crystal & symmetry & functional & remark & ΔE_mix vs. I-42m Cd4SSe2Te and I-42m Hg4SSe2Te [meV atom⁻¹] \\
\hline
CdHg3SSe2Te & Cm, No. 8 & rVV10 & doubtful: it includes the strain energy of another functional's geometry & 2.668 \\